Computed values

Crystal & Space group & Case & Method & Remark & Result \\
\hline
AuAg₂SiSe₄(100) surface & I4̄2m, tetragonal & 8.7 Å film & r2SCAN meta-GGA & - & vacuum work function 6.00 eV \\
CsNa2H2F & Immm & (010) surface, 11.5 Å film & HSE06 hybrid DFT & - & film thickness (nucleus to nucleus) 9.509 angstrom; smallest interatomic separation 2.166 angstrom \\
Y₆AgAuZn₄ & I4/mmm, tetragonal & - & r²SCAN+rVV10 & - & E_f -0.49 eV atom⁻¹ \\
Ta₄NiAl & P4/mcc, tetragonal & Sn on the Al site, 1 in 4 & rev-vdW-DF2 & doubtful: it includes the strain energy of another functional's geometry & ΔE_sub 1.35 eV \\
Si₇C(100) surface & I4̄2m, tetragonal & 12.9 Å film & r2SCAN meta-GGA & - & E_vac − E_CBM 4.74 eV \\
Pt₂Pd₈Sn & P1̄, triclinic & neutral antisite Sn on the Pt sublattice, 33-atom cell & optB88-vdW & - & near-Fermi-level density of states (DOS, window half-width ≈ 0.4 eV) 1.018 states/eV per atom \\
CaYNi2As2 & P-3m1 & Zr substituting for Ca, 1 in 4 & DFT (PBEsol) & - & ΔE_sub 0.08 eV \\
CeIrGe3 & I4mm & Al substituting for Ge (4-fold site), 1 in 15 & r2SCAN meta-GGA & doubtful & ΔE_sub -0.44 eV \\
Sc₂ZrAlC & P4/mmm, tetragonal & - & PET-OMAD-S (machine-learned potential) & - & bulk modulus K 109 GPa \\
rock-salt SnSe & - & Zn on the Sn site, 1 in 16 & DFT-LDA & doubtful: it includes the strain energy of another functional's geometry & ΔE_sub 0.53 eV \\
CaTlTeI & - & Br on the I site in a sheet, 1 in 9 & HSE06 hybrid DFT & doubtful & E_vac − E_CBM 3.43 eV \\
LiNbIrAl & F-43m & (110) surface, 6.5 Å film & vdW-DF3-opt2 & - & vacuum work function 3.86 eV \\
CaV₄O₁₀ & Pm, monoclinic & W on the vanadium site (site 1 of 4), 1 in 8 & HSE06 hybrid DFT & doubtful: it includes the strain energy of another functional's geometry & ΔE_sub 0.75 eV \\
MgWRh6 & P4/mmm & Al substituting for Mg, 1 in 4 & r2SCAN meta-GGA & - & near-Fermi-level density of states (DOS, window half-width ≈ 0.4 eV) 0.760 states/eV per atom \\
MgSc₂Hf(110) surface & P4/mmm, tetragonal & 4.5 Å film & SevenNet-0 (machine-learned potential) & - & surface energy γ 1.00 J m-2 \\
CsRbBi2H2 & P1 & - & DFT (PBEsol) & - & ρ_calc 5.275 g/cm³; average nearest-neighbor distance 2.237 angstrom; mean interatomic distance between cesium and its 3 nearest neighbouring atoms 3.171 angstrom; mean interatomic distance between rubidium and its 3 nearest neighbouring atoms 3.114 angstrom \\
RuTlF₆(112̄0) surface & R3̄m, rhombohedral & 7.7 Å film & SCAN+rVV10 & - & E_vac − E_CBM 6.54 eV \\
Cr₄AgZnTe₄Se₄ & Imm2, orthorhombic & - & HSE06 hybrid DFT & - & magnetization M 0.81 μ_B/atom \\
inverse spinel Co₂TiO₄ & Imma, orthorhombic & Ta on the Ti site, 1 in 4 & r²SCAN+rVV10 & not the ground state & ΔE_sub 1.24 eV \\
ScHf₃N₂ & P3̄m1, trigonal & neutral N monovacancy (next to 4 Hf and 2 Sc), 36-atom cell, from the pure elements & r²SCAN+D3(BJ) & - & formation energy E_f 4.34 eV \\
VW2Ge3Si3 & I4mm & (110) surface, 6.8 Å film & r2SCAN meta-GGA & - & average nearest-neighbor distance 2.529 angstrom; film thickness (nucleus to nucleus) 4.938 angstrom; smallest interatomic separation 2.458 angstrom \\
LaRuIrP2 & P4/nmm & - & PET-OMAD-S (machine-learned potential) & - & Hill-averaged shear modulus GH 65.07 GPa; isotropic Young's modulus in the Voigt–Reuss–Hill (VRH) scheme 171.3 GPa; elastic stiffness c11 249.6 GPa; elastic stiffness c12 148.7 GPa; elastic stiffness c13 98.33 GPa; elastic stiffness c33 221.1 GPa \\
Mg₂HfPt₃ & P3̄m1, trigonal & - & HSE06 hybrid DFT & - & near-Fermi-level density of states (DOS, window half-width ≈ 0.4 eV) 0.386 states/eV per atom \\
MoCl₃Br & Immm, orthorhombic & - & DFT (PBEsol) & - & computed bandgap 0.00 eV \\